Si$_{3}$N$_{4}$ (amorphous, 4.3 F and 4.3 NH per nm² of surface), bis(cyclopentadienyl)ruthenium adsorbed, 1.16 nm² supercell; ωB97M-V//r2SCAN+rVV10 (remark: not checked against measurements; one patch of a glass that a learned potential made; the slab has a lower form); non-dissociative adsorption energy (negative if bound) -0.75 eV
pristine TiN(100), (1,3-cyclohexadiene)(p-cymene)ruthenium adsorbed, 1.16 nm² supercell; r2SCAN+rVV10 (remark: not checked against measurements; crowded by its periodic images; the adsorbed molecule has a nearly broken bond); non-dissociative adsorption energy (negative if bound) -1.50 eV